First-principles data

| Compound | Symmetry | Case | Theory | Remark | Result |
|---|---|---|---|---|---|
| TaNb3As4Se4 | C2, monoclinic | at a pressure of 2.5 GPa | DFT (r2SCAN) | - | lattice parameter a 6.224 Å; length of lattice vector b 12.23 Å; length of lattice vector c 6.223 Å; crystal density 7.992 g/cm3; mean NN distance 2.620 Å; shortest bond length from Nb to its first coordination sphere 2.665 Å |
| Ti2Cr2N3 | I4/mmm, tetragonal | - | DFT-PBEsol | - | volume 9 Å³/atom |
| Ca4AgAuO6 | Cmcm, orthorhombic | at a pressure of 20 GPa | M08-SO | - | calculated band-gap energy 5.4 eV |
| Lu2InGaC2O2 | P3m1, trigonal | - | SevenNet-0+D3(BJ) (machine-learned potential) | without LO-TO splitting | top zone-centre optical mode 562 1/cm |